{"compound": "one Se atom on free-standing monolayer h-BN with a single B vacancy", "method": "RPBE-D3(0) on r2SCAN+rVV10 geometries", "remark": "barely checked against measurements", "binding energy (at its deepest site, against the free atom, positive if bound) [eV]": 5.43, "energy relative to an adatom on the pristine sheet (at its deepest site) [eV]": -5.03}
{"compound": "molybdenum", "space_group": "Im-3m", "system": "random distribution of interstitial carbon, 3.0 for every 100 atomic sites of the perfect crystal", "method": "r2SCAN on PBEsol geometries", "rough share of the projected density of states at the Fermi level (on Mo) [%]": 100, "rough share of the projected density of states at the Fermi level (on C) [%]": 0.0}
{"compound": "LuH → Lu + H (gas phase)", "method": "ωB97M-V//ωB97X-D3(BJ)", "remark": "not checked against measurements; includes a large, rough spin-orbit shift; an atom's spin-orbit lowering may be too small", "bond dissociation energy at 0 K [eV]": 3.14}
{"compound": "isolated system of one neutral titanium atom and one neutral gallium atom", "system": "lowest-energy electronic state found", "method": "scalar-relativistic r2SCAN", "highest occupied orbital energy (2 Å apart) [eV]": -3.98, "highest occupied orbital energy (2.2 Å apart) [eV]": -3.93}